Computed values

## HfCrSb4 [Cm]
DFT-r2SCAN results
electrons per atom (filled shells, Sb 5p): 3.4
band centre from the Fermi level (filled shells, Sb 5p): -3.04 eV

## VPd14Pt [P4/mmm]
DFT-r2SCAN results
electrons per atom (filled shells, V 3d): 3.6
band centre from the Fermi level (filled shells, V 3d): -2.05 eV
electrons per atom (filled shells, Pd 4d): 9.3
band centre from the Fermi level (filled shells, Pd 4d): -2.68 eV
electrons per atom (filled shells, Pt 5d): 8.9
band centre from the Fermi level (filled shells, Pt 5d): -3.10 eV

## VFeB4 [P6/mmm]
DFT-r2SCAN results
electrons per atom (filled shells, V 3d): 3.9
band centre from the Fermi level (filled shells, V 3d): -3.46 eV
electrons per atom (filled shells, Fe 3d): 6.7
band centre from the Fermi level (filled shells, Fe 3d): -3.09 eV
electrons per atom (filled shells, B 2p): 2.6
band centre from the Fermi level (filled shells, B 2p): -6.29 eV

## Ba(AsF6)2 [P-1]
r2SCAN+rVV10 results
electrons per atom (filled shells, Ba 5p): 6.0
band centre from the valence band top (filled shells, Ba 5p): -8.49 eV
electrons per atom (filled shells, As 4s): 0.6
band centre from the valence band top (filled shells, As 4s): -8.29 eV
electrons per atom (filled shells, As 4p): 0.9
band centre from the valence band top (filled shells, As 4p): -4.52 eV

## Tm2Ni2Sn [P4/mbm]
DFT-r2SCAN results
electrons per atom (filled shells, Sn 5p): 3.0
band centre from the Fermi level (filled shells, Sn 5p): -2.94 eV

## La4FeSi [P-1]
DFT-r2SCAN results
electrons per atom (filled shells, Si 3p): 2.9
band centre from the Fermi level (filled shells, Si 3p): -1.79 eV

## PbBe2(PO4)2 [P21/c]
DFT-r2SCAN results
electrons per atom (filled shells, Pb 6s): 1.9
band centre from the valence band top (filled shells, Pb 6s): -4.65 eV
electrons per atom (filled shells, Pb 6p): 0.7
band centre from the valence band top (filled shells, Pb 6p): -3.10 eV
electrons per atom (filled shells, P 3p): 1.1
band centre from the valence band top (filled shells, P 3p): -5.21 eV

## ZrMoSb4 [Cm]
DFT-r2SCAN results
electrons per atom (filled shells, Sb 5p): 3.3
band centre from the Fermi level (filled shells, Sb 5p): -3.24 eV

## Zr2TcIr [Fm-3m]
DFT-r2SCAN results
electrons per atom (filled shells, Zr 4d): 3.0
band centre from the Fermi level (filled shells, Zr 4d): -3.07 eV
electrons per atom (filled shells, Tc 4d): 6.3
band centre from the Fermi level (filled shells, Tc 4d): -2.28 eV
electrons per atom (filled shells, Ir 5d): 7.9
band centre from the Fermi level (filled shells, Ir 5d): -3.75 eV

## Tl3Cr2USe6 [C2/m]
r2SCAN+rVV10 results
electrons per atom (filled shells, Tl 6s): 1.8
band centre from the Fermi level (filled shells, Tl 6s): -5.62 eV
electrons per atom (filled shells, Tl 6p): 1.0
electrons per atom (filled shells, Cr 3d): 4.7
band centre from the Fermi level (filled shells, Cr 3d): -2.62 eV
electrons per atom (filled shells, U 6d): 2.3

## Ta2Co3Zn2 [R-3m]
DFT-r2SCAN results
electrons per atom (filled shells, Ta 5d): 4.2
band centre from the Fermi level (filled shells, Ta 5d): -2.89 eV
electrons per atom (filled shells, Co 3d): 7.9
band centre from the Fermi level (filled shells, Co 3d): -2.11 eV
electrons per atom (filled shells, Zn 3d): 9.9
band centre from the Fermi level (filled shells, Zn 3d): -7.30 eV

## Zr6ZnAs2 [P-62m]
DFT-r2SCAN results
electrons per atom (filled shells, As 4p): 3.8
band centre from the Fermi level (filled shells, As 4p): -3.70 eV

## Ba2AgP [R-3m]
r2SCAN+rVV10 results
electrons per atom (filled shells, Ba 5p): 6.0
band centre from the valence band top (filled shells, Ba 5p): -12.73 eV
electrons per atom (filled shells, Ag 4d): 10
band centre from the valence band top (filled shells, Ag 4d): -3.94 eV
electrons per atom (filled shells, P 3p): 4.9
band centre from the valence band top (filled shells, P 3p): -0.38 eV

## K2Na2P2S6 [C2/m]
r2SCAN+rVV10 results
electrons per atom (filled shells, K 3p): 6.0
band centre from the valence band top (filled shells, K 3p): -13.13 eV
electrons per atom (filled shells, P 3p): 2.9
electrons per atom (filled shells, S 3p): 4.8
band centre from the valence band top (filled shells, S 3p): -1.86 eV

## Li2CuBr2Cl [Cmc21]
DFT-r2SCAN results
electrons per atom (filled shells, Cu 3d): 9.9
band centre from the valence band top (filled shells, Cu 3d): -0.52 eV
electrons per atom (filled shells, Br 4p): 5.7
band centre from the valence band top (filled shells, Br 4p): -3.50 eV
electrons per atom (filled shells, Cl 3p): 5.7
band centre from the valence band top (filled shells, Cl 3p): -4.57 eV

## Zr6CuAg [I4/mmm]
DFT-r2SCAN results
electrons per atom (filled shells, Zr 4d): 3.1
band centre from the Fermi level (filled shells, Zr 4d): -1.50 eV
electrons per atom (filled shells, Cu 3d): 9.7
band centre from the Fermi level (filled shells, Cu 3d): -3.22 eV
electrons per atom (filled shells, Ag 4d): 9.7
band centre from the Fermi level (filled shells, Ag 4d): -5.69 eV

## RbBa4F10 [I4/mmm]
DFT-r2SCAN results
electrons per atom (filled shells, Rb 4p): 6.0
band centre from the Fermi level (filled shells, Rb 4p): -6.47 eV
electrons per atom (filled shells, Ba 5p): 5.9
band centre from the Fermi level (filled shells, Ba 5p): -8.22 eV
electrons per atom (filled shells, F 2p): 5.8
band centre from the Fermi level (filled shells, F 2p): -0.82 eV

## Zn6Sb [P4/mmm]
DFT-r2SCAN results
electrons per atom (filled shells, Zn 3d): 10
band centre from the Fermi level (filled shells, Zn 3d): -7.78 eV
electrons per atom (filled shells, Sb 5s): 1.9
band centre from the Fermi level (filled shells, Sb 5s): -9.53 eV
electrons per atom (filled shells, Sb 5p): 4.4
band centre from the Fermi level (filled shells, Sb 5p): -3.25 eV

## BaEu6H2Si3B6O26 [P6mm]
DFT-r2SCAN results
electrons per atom (filled shells, Ba 5p): 5.9
band centre from the valence band top (filled shells, Ba 5p): -10.65 eV
electrons per atom (filled shells, Eu 5d): 1.1
band centre from the valence band top (filled shells, Eu 5d): -3.01 eV
electrons per atom (filled shells, Eu 4f): 6.2
band centre from the valence band top (filled shells, Eu 4f): -0.86 eV

## V4WIr5 [P4/mmm]
DFT-r2SCAN results
electrons per atom (filled shells, V 3d): 3.8
band centre from the Fermi level (filled shells, V 3d): -2.21 eV
electrons per atom (filled shells, W 5d): 4.9
band centre from the Fermi level (filled shells, W 5d): -3.33 eV
electrons per atom (filled shells, Ir 5d): 7.9
band centre from the Fermi level (filled shells, Ir 5d): -3.60 eV

## K3Y2CrSe6 [C2/m]
r2SCAN+rVV10 results
electrons per atom (filled shells, K 3p): 6.0
band centre from the valence band top (filled shells, K 3p): -13.49 eV
electrons per atom (filled shells, Y 4d): 1.8
electrons per atom (filled shells, Cr 3d): 4.6
band centre from the valence band top (filled shells, Cr 3d): -1.80 eV
electrons per atom (filled shells, Se 4p): 4.9

## HfTiCAs [P63mc]
DFT-r2SCAN results
electrons per atom (filled shells, Hf 5d): 3.0
electrons per atom (filled shells, Ti 3d): 2.8
band centre from the Fermi level (filled shells, Ti 3d): -2.48 eV
electrons per atom (filled shells, C 2p): 3.4
band centre from the Fermi level (filled shells, C 2p): -3.32 eV
electrons per atom (filled shells, As 4s): 1.5

## Sn2AsS [R-3m]
DFT-r2SCAN results
electrons per atom (filled shells, Sn 5s): 1.7
band centre from the Fermi level (filled shells, Sn 5s): -6.20 eV
electrons per atom (filled shells, Sn 5p): 1.9
electrons per atom (filled shells, As 4s): 1.6
band centre from the Fermi level (filled shells, As 4s): -10.82 eV
electrons per atom (filled shells, As 4p): 3.7

## LaNb2Ni9 [R-3m]
DFT-r2SCAN results
electrons per atom (filled shells, Ni 3d): 8.8
band centre from the Fermi level (filled shells, Ni 3d): -2.10 eV

## BaCoNbO5 [C2/c]
r2SCAN+U results
electrons per atom (filled shells, Ba 5p): 5.9
band centre from the valence band top (filled shells, Ba 5p): -10.35 eV
electrons per atom (filled shells, Co 3d): 6.8
band centre from the valence band top (filled shells, Co 3d): -4.47 eV
electrons per atom (filled shells, Nb 4d): 2.5
band centre from the valence band top (filled shells, Nb 4d): -3.79 eV

## Tb2Ni2In [Cmmm]
DFT-r2SCAN results
electrons per atom (filled shells, In 5p): 2.3
band centre from the Fermi level (filled shells, In 5p): -2.03 eV

## Li2TlSbCl6 [R-3]
r2SCAN+rVV10 results
electrons per atom (filled shells, Cl 3p): 5.5
band centre from the valence band top (filled shells, Cl 3p): -2.79 eV

## RbK2LiH4 [Cmcm]
DFT-r2SCAN results
electrons per atom (filled shells, Rb 4p): 6.0
band centre from the valence band top (filled shells, Rb 4p): -10.56 eV
electrons per atom (filled shells, K 3p): 6.0
band centre from the valence band top (filled shells, K 3p): -12.73 eV
electrons per atom (filled shells, H 1s): 1.6
band centre from the valence band top (filled shells, H 1s): -0.57 eV

## LaIn3Se6 [P21/m]
r2SCAN+rVV10 results
electrons per atom (filled shells, La 5d): 1.8
electrons per atom (filled shells, La 4f): 0.2
band centre from the valence band top (filled shells, La 4f): -1.48 eV
electrons per atom (filled shells, In 5s): 1.0
band centre from the valence band top (filled shells, In 5s): -5.86 eV
electrons per atom (filled shells, In 5p): 1.6

## HgIn4SnS8 [R3m]
DFT-r2SCAN results
electrons per atom (filled shells, Hg 5d): 9.9
band centre from the Fermi level (filled shells, Hg 5d): -7.74 eV
electrons per atom (filled shells, In 5s): 1.0
band centre from the Fermi level (filled shells, In 5s): -7.39 eV
electrons per atom (filled shells, In 5p): 1.5
electrons per atom (filled shells, Sn 5s): 1.8

## KDyVCl6 [P-31c]
r2SCAN+U+rVV10 results
electrons per atom (filled shells, K 3p): 6.0
band centre from the valence band top (filled shells, K 3p): -13.11 eV
electrons per atom (filled shells, Dy 5d): 1.6
electrons per atom (filled shells, V 3d): 3.6
band centre from the valence band top (filled shells, V 3d): -0.82 eV
electrons per atom (filled shells, Cl 3p): 5.5

## Y3SeO7 [C2221]
DFT-r2SCAN results
electrons per atom (filled shells, Y 4d): 1.1
band centre from the Fermi level (filled shells, Y 4d): -3.90 eV
electrons per atom (filled shells, Se 4p): 1.7
band centre from the Fermi level (filled shells, Se 4p): -7.31 eV
electrons per atom (filled shells, O 2p): 4.8
band centre from the Fermi level (filled shells, O 2p): -3.60 eV